Calculated properties

Within r2SCAN meta-GGA, the scandium hafnium molybdenum carbide ScHfMo3C5 [P63mc, hexagonal] is found to have a ρ_calc of 8.67 g cm⁻³, an energy above the lowest-energy combination of other phases of 42 meV atom⁻¹, a cohesive energy per atom of 6.96 eV per atom and a DOS at the Fermi level of 0.57 per eV per atom.

Within r²SCAN+rVV10, AgAl3As2Te2 [P-4m2, tetragonal] is found to have a ρ_calc of 4.69 g cm⁻³, an energy above the lowest-energy combination of other phases of 32 meV atom⁻¹ and a cohesive energy per atom of 3.66 eV per atom.

Within r²SCAN+U, Y11W12SbO48 [Cm, monoclinic] is found to have a ρ_calc of 7.19 g cm⁻³ and an energy above the lowest-energy combination of other phases of 91 meV atom⁻¹.

Within r²SCAN+rVV10, Sc5ZrN4 [F222] is found to have a ρ_calc of 4.41 g cm⁻³, an energy above the lowest-energy combination of other phases of 40 meV atom⁻¹, a cohesive energy per atom of 6.40 eV per atom and a DOS at the Fermi level of 0.31 per eV per atom.

Within r²SCAN+rVV10, SrHf(BO3)2 [P-31c, trigonal] is found to have a ρ_calc of 5.29 g cm⁻³, an energy above the lowest-energy combination of other phases of 7 meV atom⁻¹ and a cohesive energy per atom of 7.07 eV per atom.

TaNbIr intermetallic [Cmm2, orthorhombic] was studied in r2SCAN meta-GGA, where its ρ_calc equals 15.51 g cm⁻³, its energy above the lowest-energy combination of other phases equals -18 meV atom⁻¹, its cohesive energy per atom equals 7.75 eV per atom and its DOS at the Fermi level equals 0.67 per eV per atom.

Within r²SCAN+rVV10, Sc3SbSe6 [C2/m, monoclinic] is found to have a ρ_calc of 4.77 g cm⁻³, an energy above the lowest-energy combination of other phases of 51 meV atom⁻¹ and a cohesive energy per atom of 4.67 eV per atom.

HfTi5Cr6C9 [Cm] was studied in r2SCAN meta-GGA, where its ρ_calc equals 6.14 g cm⁻³, its energy above the lowest-energy combination of other phases equals 36 meV atom⁻¹, its cohesive energy per atom equals 6.21 eV per atom and its DOS at the Fermi level equals 0.22 per eV per atom.

Measurements on GeS2 (phase not stated) find a density of 2.94 g/cm³ (287 K) and a cohesive energy of 3.63 eV per atom (heats of formation). GeS2 [Fd-3m, cubic] was studied in r²SCAN+rVV10, where its ρ_calc equals 3.93 g cm⁻³, its energy above the lowest-energy combination of other phases equals 126 meV atom⁻¹ and its cohesive energy per atom equals 3.68 eV per atom.

Th2Mg2C3 [I213] was studied in r²SCAN+rVV10, where its ρ_calc equals 7.32 g cm⁻³, its energy above the lowest-energy combination of other phases equals 311 meV atom⁻¹ and its cohesive energy per atom equals 5.63 eV per atom.

the calcium bismuth iodide Ca2BiI [P-6m2, hexagonal] was studied in r²SCAN+rVV10, where its ρ_calc equals 4.88 g cm⁻³ and its cohesive energy per atom equals 3.39 eV per atom.

Within r²SCAN+rVV10, ZnGaOF3 [Pmn21, orthorhombic] is found to have a ρ_calc of 5.33 g cm⁻³, an energy above the lowest-energy combination of other phases of 17 meV atom⁻¹ and a cohesive energy per atom of 4.25 eV per atom.

Zr8C5O4 [P21/m, monoclinic] was studied in r2SCAN meta-GGA, where its ρ_calc equals 6.61 g cm⁻³, its energy above the lowest-energy combination of other phases equals 60 meV atom⁻¹, its cohesive energy per atom equals 7.49 eV per atom and its DOS at the Fermi level equals 0.23 per eV per atom.

the neodymium iridium oxide Nd2Ir2O7 [Fd-3m, cubic] was studied in r2SCAN meta-GGA, where its ρ_calc equals 9.29 g cm⁻³, its energy above the lowest-energy combination of other phases equals -1 meV atom⁻¹ and its DOS at the Fermi level equals 0.20 per eV per atom.

the cesium lanthanum silver selenide CsLa2AgSe4 [Cmcm, orthorhombic] was studied in r2SCAN meta-GGA, where its ρ_calc equals 5.45 g cm⁻³, its energy above the lowest-energy combination of other phases equals -8 meV atom⁻¹ and its cohesive energy per atom equals 4.52 eV per atom.

Within r²SCANh, Ca12SiC23 [Pm, monoclinic] is found to have a ρ_calc of 2.18 g cm⁻³ and an energy above the lowest-energy combination of other phases of 166 meV atom⁻¹.

Experiment gives BiNbO4 (phase not stated) a density of 7.297 g/cm³ (from XRD lattice parameters). Within r2SCAN meta-GGA, BiNbO4 [C2/c] is found to have a ρ_calc of 7.68 g cm⁻³, an energy above the lowest-energy combination of other phases of 17 meV atom⁻¹ and a cohesive energy per atom of 5.61 eV per atom.

Within r2SCAN meta-GGA, GdGe26Si26N [R3m, rhombohedral] is found to have a ρ_calc of 4.06 g cm⁻³, an energy above the lowest-energy combination of other phases of 104 meV atom⁻¹, a cohesive energy per atom of 4.25 eV per atom and a DOS at the Fermi level of 0.04 per eV per atom.

Within DFT (PBEsol), Cs2Mg2RhSb3O12 [P-4, tetragonal] is found to have a ρ_calc of 5.02 g cm⁻³ and an energy above the lowest-energy combination of other phases of -10 meV atom⁻¹.

Cd7P2O4S6F4 [P-4, tetragonal] was studied in r²SCAN+rVV10, where its ρ_calc equals 4.33 g cm⁻³, its energy above the lowest-energy combination of other phases equals 28 meV atom⁻¹ and its cohesive energy per atom equals 3.73 eV per atom.

Experimentally, Lu2S3 (rhombohedral, R-3c) has a density of 6.26 g/cm³ (298 K). Within r2SCAN meta-GGA, the lutetium sulfide Lu2S3 [Ia-3, cubic] is found to have a ρ_calc of 6.20 g cm⁻³, an energy above the lowest-energy combination of other phases of 8 meV atom⁻¹ and a cohesive energy per atom of 5.82 eV per atom.

Within r²SCAN+rVV10, CaMn(BO3)2 [R-3] is found to have a ρ_calc of 3.56 g cm⁻³, an energy above the lowest-energy combination of other phases of 17 meV atom⁻¹ and a cohesive energy per atom of 6.23 eV per atom.

Within r²SCAN+rVV10, HgInAsSe [R3m, rhombohedral] is found to have a ρ_calc of 6.82 g cm⁻³, an energy above the lowest-energy combination of other phases of 24 meV atom⁻¹ and a cohesive energy per atom of 2.59 eV per atom.

NbMo7Ge4Si12 [P4/mmm, tetragonal] was studied in r2SCAN meta-GGA, where its ρ_calc equals 6.92 g cm⁻³, its energy above the lowest-energy combination of other phases equals 33 meV atom⁻¹, its cohesive energy per atom equals 5.27 eV per atom and its DOS at the Fermi level equals 0.12 per eV per atom.